When InSnSbSe (R3m) is calculated with r2SCAN+rVV10, the per-atom electron population of the occupied Sb(5s) states is 1.5, the barycentre of the filled part of the Sb 5s band referenced to the Fermi energy is -9.32 eV, the per-atom electron population of the occupied Sb(5p) states is 3.4, the barycentre of the filled part of the Sb 5p band referenced to the Fermi energy is -2.51 eV, the per-atom electron population of the occupied Se(4p) states is 4.5 and the barycentre of the filled part of the Se 4p band referenced to the Fermi energy is -3.16 eV. We ran r²SCAN on Tb2NiAs2 (P63/mmc) (remark: 4f levels left out) and found that its computed E_gap is 0.0 eV. We ran r²SCAN on Sc3Rh4Si4 (Immm) and found that its bulk resistivity times mean free path along the axis where the product is largest is 28.6 ×10⁻¹⁶ Ω m². We ran r2SCAN+rVV10 on Li(N2H4)2(BH4) (Pca21) and found that its a-axis hole mass mh,a is 5.8 m₀, its mh* (∥ c) is 6.5 m₀ and its effective mass of holes in the b direction is 13 m₀. We ran r2SCAN shifted to the HSE06 gap on calcium cyanate (CaC2O2N2) (R3c) and found that its ordinary-ray index of refraction at a wavelength of 589 nm is 1.98 and its refractive index n in the crystallographic c direction at λ = 589 nm is 1.60. We ran r²SCAN on CaRuIrB2 (I-4m2) and found that its electric field gradient Vzz at Ca is -4.04 ×10²¹ V/m², its Ca-site field-gradient asymmetry parameter is 0.00, its absolute value of the nuclear quadrupole coupling constant of calcium is 3.98 MHz, its highest Ca NQR frequency is 0.854 MHz, its electric field gradient Vzz at Ru is 13.6 ×10²¹ V/m² and its Ru-site field-gradient asymmetry parameter is 0.00. When Zr3Br2Cl4 (P3m1) is calculated with r2SCAN+rVV10 shifted to the HSE06 gap, the computed absorption edge offset above Eg is 0.89 eV and the optical absorption edge at 10 μm⁻¹ (direct transitions only) is 1.98 eV. We ran r²SCAN on Ca4NiZn (C2/c) and found that its μ_0M_s is 0.016 T and its spin polarization at EF is 2 %.